clean alpha-Al2O3 (0001), band of the C-H stretch of CH3 bonded to Si (the lower in wavenumber of 2 such; one mode per cell) at the reacting site after the step SiMe3Cl → SiMe3* + Cl*, 1.4 nm² per periodic cell
functional: DFT (PBEsol)
remark: not checked against measurements; other bonds also changed, which the equation doesn't show; the product may have lower forms
IR intensity per cell with the field normal to the surface: 13 km/mol

pristine Ru(0001) slab, band of the antisymmetric Si-C stretch of CH3 bonded to Ru and Si (one mode per cell) at the reacting site after the step SiHMe3 → SiMe3* + H*, 1.0 nm² per periodic cell
functional: r2SCAN+rVV10
remark: not checked against measurements; the product may have lower forms
IR intensity per cell with the field normal to the surface: 0.0 km/mol

α-cristobalite SiO2(101) with 4.9 single silanols per nm², band of the bend of OH bonded to Si (mixed with the Si-O stretch of OH bonded to Si; motion of the slab's own bonds; the lower in wavenumber of 2 such; 2 modes per cell) at the reacting site before the step Zn-O-H* + HfCl4 → Zn-O-HfCl3* + HCl (earlier: ZnMe2 binds at O-H and loses Me as CH4, then H2O replaces the grafted group's Me with OH, releasing CH4), 1.6 nm² cell
functional: r2SCAN+rVV10
remark: not checked against measurements
IR intensity per cell with the field normal to the surface: 7.9 km/mol

monoclinic HfO2(001) after amination, bearing bridging NH2 at 3.8 nm⁻² and bridging OH at 3.8 nm⁻², band of the symmetric Hf-N stretch of NH bonded to two Hf and Mo (mixed with the antisymmetric Hf-O stretch of O bonded to two Hf and Mo; one mode per cell) at the reacting site after the step N-H* + MoO2Cl2 → N-MoO2Cl* + HCl, 1.1 nm² per periodic cell
functional: rev-vdW-DF2
remark: not checked against measurements; the product may have lower forms; less sure, as it couples to atoms that were held
IR intensity per cell with the field normal to the surface: 0.8 km/mol

zinc-blende ZnS(110) with 1 ML of H2S (one per surface Zn), one-third dissociated into SH and H, band of the symmetric Hf-Cl stretch of Cl bonded to Hf (mixed with the Zn-S stretch of SH bonded to Hf and Zn; one mode per cell) at the reacting site after the step S-H* + HfCl4 → S-HfCl3* + HCl, 1.2 nm² per periodic cell
functional: DFT (PBEsol)
remark: not checked against measurements; the product may have lower forms; rough, from few k-points
infrared band strength per cell, summed over the two in-plane axes: 5.9 km/mol

GaAs(110) with 1 ML OH atop surface Ga and 1 ML H atop surface As (one per site), band of the Mo-Cl stretch of Cl bonded to Mo (mixed with the skeletal bend at Mo bonded to Cl and three O; one mode per cell) at the reacting site after the step O-H* + MoO2Cl2 → O-MoO2Cl* + HCl, 1.4 nm² per periodic cell
functional: DFT (PBEsol)
remark: not checked against measurements; the product may have lower forms
IR intensity per cell with the field normal to the surface: 32 km/mol

pristine W(110) slab, band of the Mo-O stretch of O bonded to Mo and two W (mixed with the symmetric W-O stretch of O bonded to Mo and two W; one mode per cell) at the reacting site before the step MoO2Cl* → MoO2* + Cl* (earlier: MoO2Cl2 dissociates at its bond to Cl), 1.1 nm² per periodic cell
functional: r2SCAN+rVV10
remark: not checked against measurements; other bonds also changed, which the equation doesn't show
IR intensity per cell with the field normal to the surface: 0.0 km/mol

β-Si3N4(0001) with 6.0 F and 6.0 NH per nm², band of the antisymmetric Si-N stretch of NH bonded to two Si (mixed with the bend of NH bonded to two Si; Si-F stretch of F bonded to Si; 9 modes per cell), 1.5 nm² cell
functional: r2SCAN+rVV10
remark: not checked against measurements
IR intensity per cell with the field normal to the surface: 25 km/mol